Simulation summary

Compound & Symmetry & Case & Method & E$_{b}$ for ($\mathrm{H_{i}}$–$\mathrm{H_{i}}$)$^{2+}$ formed from $\mathrm{H_{i}}^{+}$ + $\mathrm{H_{i}}^{+}$ (positive if bound) [eV] & E$_{b}$ for ($\mathrm{H_{i}}$–$\mathrm{H_{i}}$)$^{0}$ formed from $\mathrm{H_{i}}^{-}$ + $\mathrm{H_{i}}^{+}$ (positive if bound) [eV] & E$_{b}$ for ($\mathrm{H_{i}}$–$\mathrm{H_{i}}$)$^{2-}$ formed from $\mathrm{H_{i}}^{-}$ + $\mathrm{H_{i}}^{-}$ (positive if bound) [eV] \\
\hline
orthorhombic HfO$_{2}$ & Pca2$_{1}$, no. 29 & H interstitial defect adjacent to a H interstitial defect & PBE0 & -0.10 & 0.35 & 0.31 \\